Calculated properties

According to DFT (r2SCAN), a Si dangling bond (backed by three Si) near the interface of HfO2/SiO2 on Si(001) (model 2) (distance from interface 1 0.8 Å, within Si, upper (001) face adjoining SiO₂) (remark: one site in one model; shallow levels aren't counted) has a stable charge with the Fermi level at the VBM of Si of 0.00 e and a stable charge with the Fermi level at the CBM of Si of -1 e.

At the HISS level, interstitial H near the interface of SiO2 on Si(001) (7.1 Å into the Si from interface 1, bonded to 2 Si at charge +1, bonded to 1 Si at charge -1) (remark: one site in one model; shallow levels aren't counted; its depth differs with its charge) shows a stable charge with the Fermi level at the VBM of Si of 1 e and a stable charge with the Fermi level at the CBM of Si of -1 e.

According to hybrid DFT (HSE06), a regular Si-Si bond with added 2 H near the interface of Si4O5N2 on Si(001) (1.0 Å into the Si from interface 1) (remark: one site in one model; shallow levels aren't counted) has a stable charge with the Fermi level at the VBM of Si of 2 e and a stable charge with the Fermi level at the CBM of Si of 0.00 e.

According to TASK, a Si dangling bond (backed by two Si and one O) near the interface of Hf0.5Zr0.5O2/SiO2 on Si(001) (0.5 Å into the Si from interface 4, the lower (001) face of Si against SiO2) (remark: one site in one model; shallow levels aren't counted) has a stable charge with the Fermi level at the VBM of Si of 0.00 e and a stable charge with the Fermi level at the CBM of Si of -1 e.